Calculated properties

| Crystal | Space group | Functional | Formation energy [eV per atom] |
|---|---|---|---|
| monoclinic HgTcF₆ | C2/m | rev-vdW-DF2 | -1.80 |
| rhombohedral Pb₄CdSe₂Te₃ | R3m | HSE06 hybrid DFT | -0.50 |
| Ga6As5Sb | P3m1 | DFT (PBEsol) | -0.26 |
| trigonal Li₇Au₂ | P-31m | r2SCAN meta-GGA | -0.26 |
| monoclinic P₂Se₃S | Cm | r²SCAN+D3(BJ) | 0.02 |
| GdAu2Pb | Fm-3m | PET-OMat-S (machine-learned potential) | -0.62 |
| rhombohedral RaSnCl₆ | R-3 | PET-MAD-S 1.6+D3(BJ) (machine-learned potential) | -1.89 |
| AgLuTe2 | R-3m | HSE06 hybrid DFT | -1.00 |